Formula; Case; Functional; Result
(101) surface of α-cristobalite SiO2 with 4.9 Q³ silanols per nm²; "reaction O-AlMeCl* + H2O2 → O-AlCl(OMe)* + H2O (oxidant's insertion; following O-H* + AlMe2Cl → O-AlMeCl* + CH4; the grafted Al is bonded to one O and one OH of the surface), 1.63 nm² supercell"; r2SCAN+rVV10; Δμz per cell (z outward, surface after the step minus surface before, any gaseous product removed) -0.07 e Å
(2×1)-reconstructed Ge(100) surface with each dimer atom capped by a single H; "etch step F2(g) → F (on a further Ge) + F (on the site's own Ge), with none of the surface's bonds parted, though Ge-Ge is stretched to 3.0 Å (the first reaction of F2 near the Ge-Ge back bond of (*Ge)2GeF2; once the site has reacted with 1 HF), 1.28 nm² surface cell"; r2SCAN+rVV10; outward supercell dipole with surface-bound products minus that of the starting surface -0.40 e Å